{"formula": "Co3BiO8", "sg": "P21", "xc": "r2SCAN+U", "O 2p PDOS per atom integrated over occupied states": 4.8, "occupied O 2p band center relative to the valence band maximum [eV]": -3.01}
{"formula": "CoYP", "sg": "I41md", "xc": "r2SCAN + SOC", "magnetocrystalline anisotropy K [MJ/m³]": -0.39, "magnetocrystalline anisotropy energy [meV per magnetic atom]": -0.12, "spin-only saturation magnetization μ₀M_s [T]": 0.15}
{"formula": "CuPtRh2", "sg": "I-4m2", "xc": "r2SCAN", "interband part of Im ε(ω) at a photon energy of 0.5 eV": 146, "interband part of Im ε(ω) at a photon energy of 0.75 eV": 90, "interband part of Im ε(ω) at a photon energy of 1 eV": 81, "interband part of Im ε(ω) at a photon energy of 1.25 eV": 68, "interband part of Im ε(ω) at a photon energy of 1.5 eV": 69, "interband part of Im ε(ω) at a photon energy of 2 eV": 34}
{"formula": "Fe4Te3Se", "sg": "P1", "xc": "r2SCAN+rVV10", "Fe 3d PDOS per atom integrated over occupied states": 6.6, "occupied Fe 3d band center relative to the valence band maximum [eV]": -2.93, "Te 5s PDOS per atom integrated over occupied states": 1.9, "occupied Te 5s band center relative to the valence band maximum [eV]": -11.48, "Te 5p PDOS per atom integrated over occupied states": 4.5, "occupied Te 5p band center relative to the valence band maximum [eV]": -3.06}
{"formula": "CrNa3K3Br8", "sg": "C2/m", "xc": "r2SCAN+U+rVV10", "mean atoms-in-molecules (AIM) basin volume for K [Å^3]": 21.4, "mean atoms-in-molecules (AIM) basin volume for Na [Å^3]": 9.7, "mean atoms-in-molecules (AIM) basin volume for Cr [Å^3]": 13.2, "mean atoms-in-molecules (AIM) basin volume for Br [Å^3]": 42.0}
{"formula": "K2FeVS4", "sg": "Fddd", "xc": "r2SCAN+rVV10 shifted to the HSE06 gap", "computed absorption edge offset above E_g [eV]": 0.58, "optical absorption edge at 10 μm⁻¹ (direct transitions only) [eV]": 2.97, "α at 589 nm (direct transitions only) [per μm]": 0.00, "ideal solar conversion efficiency of a 0.5 micron thick PV cell without phonon-assisted absorption [%]": 8.3}
{"formula": "ZnCo2Mo", "sg": "Fm-3m", "xc": "r2SCAN", "CIE L*": 86, "a*": -1, "CIELAB b*": 1, "C*": 2}
{"formula": "MnSr2Ge2OS6", "sg": "P-421m", "xc": "r2SCAN", "shear modulus [GPa]": 20.4, "Young's modulus of elasticity [GPa]": 53.3, "ν": 0.31, "mass per unit volume [g/cm³]": 3.43, "bulk modulus (K) [GPa]": 46.0, "universal anisotropy index A^U": 0.19, "experiment": "density 3.45 g/cm³ (tetragonal, calculated from lattice parameters, X-ray)"}